Computed values

At the PET-MAD-S 1.6 (machine-learned potential) level, Br substituting for Se (next to 3 W) in rhombohedral TaWS₂Se₂ (#160) (sublattice concentration 1/8) (remark: doubtful: it includes the strain energy of another functional's geometry) shows a ΔE_sub of 0.94 eV.
At the r2SCAN level, monoclinic Cu₂CdSiSSe₃ (#8) shows a lattice parameter along the a axis of 8.003 Å, a cell parameter along the b axis of 8.029 Å, a lattice constant c of 6.657 Å, a mass per unit volume of 5.171 g/cm3, an average nearest-neighbor distance of 2.293 Å and an avg. distance from Si to its 4 NNs of 2.264 Å.